DFT results

At the MACE-MPA-0 (machine-learned potential) level, LaAuAl3 [I4mm] shows a volume per atom of 21.0 Å³/atom. According to RPBE, VNbC2 [P4/mmm, no. 123] has a volume per atom of 10.4 Å³/atom.